Computed values

crystal  symmetry  system  method  surface energy [J/m²]
scandium monoxide  R-3m  (11-20) slab, thickness t = 6.6 Å  MACE-MPA-0+D3(BJ) (machine-learned potential)  1.0
Ba8Mg intermetallic  I4/mmm  (1 0 1) slab, thickness t = 9.0 Å  PET-OMat-S (machine-learned potential)  0.3